Calculated properties

r2SCAN on HSE06 geometries run on m-hafnium oxide, (Nb_Hf + H_i) complex, charge +1, spin 1/2, about C1 symmetry, nucleus: Hf with 7 O at 2.04 to 2.24 Å, 3.41 Å from the atom with the most spin finished: net spin on the atom (in its Voronoi cell) = 0.004 electrons
optB86b-vdW on r2SCAN geometries run on palladium silicide (Pd2Si) (P-62m, no. 189), vacancy-assisted Al migration, on Pd's site, paired with a vacancy of Pd (remark: not checked against measurements) finished: solute-vacancy binding energy (positive if they attract) = 0.17 eV
r2SCAN+rVV10 run on a CuInP2S6-type monolayer of AgLaP2Se6, relaxed from a polar start, dipole pointing down (remark: not checked against measurements; another form is lower than the polar one) finished: thickness between its outer atomic planes = 3.52 Å, out-of-plane 2D polarization (positive upward) = -1.79 pC/m, electrostatic potential step (vacuum above minus below) = -0.202 V
HSE06 ΔSCF on r2SCAN geometries run on wurtzite GaN (P63mc), interstitial Ru, charge 0, atom: Ga with 3 N at 1.89 to 2.16 Å and 1 Ru at 2.25 Å, 2.2 Å from the defect (remark: such values missed their lab check, which had only other elements; the ground state's spin is unsure) finished: core-level Ga 2p binding-energy shift (relative to the perfect crystal) = -0.16 eV